At the DFT (r2SCAN) level, Sr2CuAu (P21/m) (remark: metallic, and in good metals electrons carry most of the heat) shows a Pugh's ductility index (B/G) of 1.99, a longitudinal wave speed c_L of 3.10 km s⁻¹, a transverse speed of sound of 1.70 km s⁻¹, an average speed of sound of 1.89 km s⁻¹, a Θ_D of 184 K and a κ_min of 0.38 W/m-K.
According to DFT (r2SCAN), Mg2Ni3Si (R-3m) has a ħω_p (intraband, unscreened) of 3.77 eV, a minimum unscreened plasma energy over polarizations of 2.71 eV, a position of the lowest plasmon resonance of 17.42 eV, a plasmonic quality factor −ε_1/ε_2 at 633 nm of 0.62, a solar absorptance at zero transmittance of 37 % and a visible transmittance T_vis at a film thickness of 10 nm of 30 %.
According to r²SCAN+rVV10, CsAs2Se4 (P-1) has an E_f of -0.48 eV/atom.
According to r²SCAN+rVV10, Ba2HgBr6 (P21/c) has a calculated smallest direct gap including spin–orbit coupling (SOC) of 2.54 eV.